Calculations on tin replacing titanium (Sn_Ti) in H-phase Ti2AlN (site fraction 1/16) with DFT (r2SCAN) yield a substitutional energy of 4.42 eV.
With DFT (r2SCAN), we obtain for Ta substituting for Ti in C49 TiSi2 (Cmcm) (1 in 10) a substitutional energy of 0.74 eV.